1. GaPd4Ge (space group Pnma, no. 62): r²SCAN density 10.42 g/cm³, energy above competing phases 23 meV/atom, cohesive energy 4.41 eV/atom, states at Fermi level 0.31 per eV per atom
2. Fe3Zr2Ge (10-11) surface (space group P6_3/mmc, no. 194): r²SCAN work function 3.49 eV
3. K4Zr5O12 (space group P-3m1): HSE06 formation energy -3.03 eV/atom
4. Ba6Ir (space group Pnma): r²SCAN density 4.12 g/cm³, energy above competing phases -41 meV/atom, cohesive energy 2.96 eV/atom, states at Fermi level 0.61 per eV per atom
5. OsMo2B2 (space group P4/mbm, no. 127): r²SCAN formation energy -0.26 eV/atom
6. pyrite-type SiN2: HSE06 theoretical least direct gap 7.33 eV
7. cubic pyrochlore bismuth pyrotitanate (210) surface: r²SCAN (remark: perhaps lowered by a distortion) surface energy 0.75 J/m2
8. SnSiO3 (space group P2/c, no. 13): r2SCAN+rVV10 formation energy -2.38 eV/atom
9. Lu2Ni21B6 (space group Fm-3m): r²SCAN formation energy -0.34 eV/atom
10. ordered Mg0.5Cd0.5S (space group P-4m2, no. 115), silver on the cadmium site: the study of a defect (r2SCAN, against HSE06's band edges, with one trapped carrier's self-interaction removed) defect's formation energy in mid-gap, under the growth that favours it 0.60 eV
11. In7Cs2Sb (space group P-4m2, no. 115): r2SCAN+rVV10 formation energy -0.26 eV/atom
12. YBiMgSe4 (space group P2/m), start: r²SCAN: G0W0 from r2SCAN least direct gap by G0W0 from r2SCAN 2.52 eV, excess of the least direct gap over the band gap by G0W0 from r2SCAN 0.48 eV
13. Al5La3O12 garnet, ion: O, by: vacancy, directions: 3: r2SCAN (on a learned potential's structures, which DFT didn't relax again where its forces were small, with any size correction from that potential's own relaxations) migration barrier for O by vacancies in all three directions 1.51 eV
14. Sn3AgSr3 (space group C2/m, no. 12): r²SCAN formation energy -0.70 eV/atom
15. Al6Co5 (space group P-3m1, no. 164): r²SCAN bulk modulus 151 GPa
16. Sr2Ge2Se5 (space group P2_1/c, no. 14): r²SCAN shear modulus 19 GPa, Young's modulus 47 GPa